{"formula": "CaCoTe₂O₈", "sg": "Cmmm", "xc": "HSE06", "calculated least direct gap [eV]": 2.29, "calculated band gap with spin-orbit coupling [eV]": 1.97}
{"formula": "HgMnIO₆", "sg": "C2", "xc": "HSE06", "calculated least direct gap [eV]": 1.53}
{"formula": "MgCd₃Te₄", "sg": "I4̄2m", "xc": "GW (G₀W₀@r2SCAN)", "calculated least direct gap [eV]": 2.36, "quasiparticle weight at valence top": 0.77, "quasiparticle weight at conduction bottom": 0.80, "calculated band gap with spin-orbit coupling [eV]": 2.10, "calculated least direct gap with spin-orbit coupling [eV]": 2.10}
{"formula": "half-Heusler HfPdSn", "xc": "HSE06", "calculated least direct gap [eV]": 1.76, "calculated band gap with spin-orbit coupling [eV]": 0.58, "calculated least direct gap with spin-orbit coupling [eV]": 1.56}
{"formula": "K₂PtF₈", "sg": "C2/m", "xc": "HSE06", "calculated least direct gap [eV]": 1.66}
{"formula": "YAgCdCl₆", "sg": "P3̄1c", "xc": "HSE06", "calculated least direct gap [eV]": 4.30, "calculated band gap with spin-orbit coupling [eV]": 4.26}
{"formula": "KBa₃TaO₆", "sg": "R3̄c", "xc": "r2SCAN", "calculated least direct gap [eV]": 3.99, "calculated band gap with spin-orbit coupling [eV]": 3.96}
{"formula": "TiRuF6", "sg": "R-3", "xc": "HSE06", "calculated least direct gap [eV]": 2.07, "calculated band gap with spin-orbit coupling [eV]": 1.80, "calculated least direct gap with spin-orbit coupling [eV]": 1.97}
{"formula": "C₁₆H₂₀S₂Si₂", "sg": "P2₁/c", "xc": "HSE06", "calculated least direct gap [eV]": 3.00, "calculated band gap with spin-orbit coupling [eV]": 2.99}
{"formula": "Cs3HoEr2Te6", "sg": "C2/m", "xc": "HSE06", "remark": "4f levels left out", "calculated least direct gap [eV]": 2.58, "calculated band gap with spin-orbit coupling [eV]": 1.59, "calculated least direct gap with spin-orbit coupling [eV]": 2.39}
{"formula": "Ba2O(OH)2", "sg": "C2/m", "xc": "HSE06", "calculated least direct gap [eV]": 4.64, "calculated band gap with spin-orbit coupling [eV]": 4.36}
{"formula": "Cs₅InCl₆", "sg": "C2/m", "xc": "HSE06", "calculated least direct gap [eV]": 4.89, "calculated band gap with spin-orbit coupling [eV]": 4.83}
{"formula": "Cs₂Na₂CeS₄", "sg": "C2/m", "xc": "HSE06", "calculated least direct gap [eV]": 2.29, "calculated band gap with spin-orbit coupling [eV]": 1.98, "calculated least direct gap with spin-orbit coupling [eV]": 2.19}
{"formula": "NaAgAl₂Te₄", "sg": "I4̄", "xc": "HSE06", "calculated least direct gap [eV]": 2.43, "calculated band gap with spin-orbit coupling [eV]": 2.23, "calculated least direct gap with spin-orbit coupling [eV]": 2.23}
{"formula": "Cs₃MgBr₅", "sg": "I4/mcm", "xc": "HSE06", "calculated least direct gap [eV]": 5.19, "calculated band gap with spin-orbit coupling [eV]": 5.04, "calculated least direct gap with spin-orbit coupling [eV]": 5.04}
{"formula": "Cs₂AgF₄", "sg": "Cmce", "xc": "HSE06", "calculated least direct gap [eV]": 2.88}
{"formula": "Ba2LaF8", "sg": "Immm", "xc": "HSE06", "calculated least direct gap [eV]": 0.38}
{"formula": "CuSbO3F", "sg": "P-1", "xc": "r2SCAN", "calculated least direct gap [eV]": 1.35, "calculated band gap with spin-orbit coupling [eV]": 1.33}
{"formula": "Ca₃Co₂O₇", "sg": "Cc", "xc": "HSE06", "calculated least direct gap [eV]": 1.34}
{"formula": "CuScCl₄", "sg": "C2/c", "xc": "HSE06", "calculated least direct gap [eV]": 3.36, "calculated band gap with spin-orbit coupling [eV]": 3.20}
{"formula": "Rb₃AgMo₂O₈", "sg": "P3̄m1", "xc": "HSE06", "calculated least direct gap [eV]": 5.06, "calculated band gap with spin-orbit coupling [eV]": 4.93}
{"formula": "Ba₅Sb₂P", "sg": "C2/c", "xc": "HSE06", "calculated least direct gap [eV]": 0.34}
{"formula": "α-anhydrous magnesium sulfate", "xc": "HSE06", "calculated least direct gap [eV]": 7.87, "calculated band gap with spin-orbit coupling [eV]": 7.79}
{"formula": "SrVF₆", "sg": "P1̄", "xc": "HSE06", "calculated least direct gap [eV]": 3.37}